Simulation summary

CH3CH(a) → CH3(a) + CH(a) on the molybdenum (110) surface; rev-vdW-DF2 (remark: this method missed its lab check); activation barrier from the adsorbed reactant: 0.98 eV
the reaction CH3CHCH3* → CH3CHCH2* + H* on Si-terminated C54-TiSi2(111); r²SCAN+rVV10//rev-vdW-DF2 (remark: the same calculation in rev-vdW-DF2 missed its lab check); activation barrier from the adsorbed reactant: 1.44 eV
reaction Mo((CH3)3CNH)(NH)* → Mo((CH3)3CNH)N* + H* on Mo/N-terminated β-Mo2N(001); optB88-vdW//rev-vdW-DF2 (remark: the same calculation in rev-vdW-DF2 missed its lab check); activation barrier from the adsorbed reactant: 1.25 eV
CH2CCHC* decomposition to CH2C* + CHC* on an Si-terminated PtSi(011) slab with axes labelled so that b < a < c; RPBE//rev-vdW-DF2; activation barrier from the adsorbed reactant: 1.68 eV
reaction Mo(cyclo[CCHCHCHCH])(Cp)* → Mo(Cp)* + cyclo[CCHCHCHCH]* on Si-terminated tetragonal MoSi2(112); optB88-vdW//rev-vdW-DF2 (remark: the same calculation in rev-vdW-DF2 missed its lab check); activation barrier from the adsorbed reactant: 0.42 eV
the reaction cyclo[C(CH2CH3)CH2CH2CHCHCH]* → cyclo[C(CH2CH3)CH2CHCHCHCH]* + H* on Ru(10-11); RPBE//rev-vdW-DF2; activation barrier from the adsorbed reactant: 0.12 eV; energy of the transition state relative to the gas-phase reactant: -0.69 eV
reaction HMe-amd* → Me-amd* + H* on Si-terminated CoSi2(111), HMe-amd: N,N'-dimethylacetamidine, Me-amd: N,N'-dimethylacetamidinate; r²SCAN+rVV10//rev-vdW-DF2 (remark: the same calculation in rev-vdW-DF2 missed its lab check); activation barrier from the adsorbed reactant: 0.74 eV; energy of the transition state relative to the gas-phase reactant: -1.00 eV
RhO(CH2CHCH2)* → Rh(CH2CHCH2)* + O* on Rh(111); RPBE//rev-vdW-DF2; activation barrier from the adsorbed reactant: 0.09 eV